Simulation summary

RhPtIr₂ (#123) | r2SCAN | density of states within about 0.2 eV of the Fermi energy: 1.065 states/eV per atom | avg. Fermi velocity vF: 4.854 10⁵ m/s
ε-HfH₂ (#139), +1.6% biaxial (001) strain at constant perpendicular cell length | RPBE | density of states within about 0.2 eV of the Fermi energy: 0.185 states/eV per atom | avg. Fermi velocity vF: 4.703 10⁵ m/s | strain-induced change in total energy: 4.464 meV/atom | avg. in-plane stress (+ = tension): 4.934 GPa
AgAu₃ (#164) | r2SCAN | density of states within about 0.2 eV of the Fermi energy: 0.267 states/eV per atom | avg. Fermi velocity vF: 13.43 10⁵ m/s
Ti2AlN (P63/mmc), at 15 GPa | PBE | density of states within about 0.2 eV of the Fermi energy: 0.438 states/eV per atom
hexagonal NbB₂, -1% [0001] uniaxial strain | PBEsol | density of states within about 0.2 eV of the Fermi energy: 0.324 states/eV per atom | avg. Fermi velocity vF: 8.347 10⁵ m/s | direction-averaged ωp: 8.492 eV | Drude ħω_p (ab-plane component): 8.305 eV | unscreened plasma frequency along c: 8.853 eV | direction-averaged resistivity scaling figure of merit (ρ0λ): 6.128 10⁻¹⁶ Ω m²
nickeline (NiAs) (P63/mmc), at 5 GPa | PBEsol | density of states within about 0.2 eV of the Fermi energy: 0.532 states/eV per atom | direction-averaged ωp: 6.614 eV | Drude ħω_p (ab-plane component): 6.559 eV | unscreened plasma frequency along c: 6.723 eV | direction-averaged resistivity scaling figure of merit (ρ0λ): 8.177 10⁻¹⁶ Ω m² | resistivity–mean free path product in the basal plane: 8.452 10⁻¹⁶ Ω m²
LaPb3 (Pm-3m) | PBEsol | density of states within about 0.2 eV of the Fermi energy: 0.667 states/eV per atom | polycrystalline shear modulus in the Voigt-Reuss-Hill approximation: 23.99 GPa | E_Hill: 62.86 GPa | elastic tensor component C11: 76.24 GPa | elastic tensor component C12: 44.66 GPa | elastic tensor component C44: 31.75 GPa
B2 YIn (Pm-3m) | WC | density of states within about 0.2 eV of the Fermi energy: 0.495 states/eV per atom | avg. Fermi velocity vF: 4.241 10⁵ m/s
B20 PdAl | r2SCAN | density of states within about 0.2 eV of the Fermi energy: 0.254 states/eV per atom
HfZrN₂ (#187) | PBEsol | density of states within about 0.2 eV of the Fermi energy: 0.260 states/eV per atom | polycrystalline shear modulus in the Voigt-Reuss-Hill approximation: 163.9 GPa | E_Hill: 409.4 GPa | elastic tensor component C11: 523.8 GPa | elastic tensor component C12: 150.5 GPa | elastic tensor component C13: 134.3 GPa
Sc2BC2 (I4/mmm) | r2SCAN | density of states within about 0.2 eV of the Fermi energy: 0.349 states/eV per atom | direction-averaged ωp: 3.859 eV | Drude ħω_p (ab-plane component): 2.941 eV | unscreened plasma frequency along c: 5.232 eV | direction-averaged resistivity scaling figure of merit (ρ0λ): 15.66 10⁻¹⁶ Ω m² | resistivity–mean free path product in the basal plane: 20.69 10⁻¹⁶ Ω m²
TiAl3-type TaGa₃ | PBE | density of states within about 0.2 eV of the Fermi energy: 0.218 states/eV per atom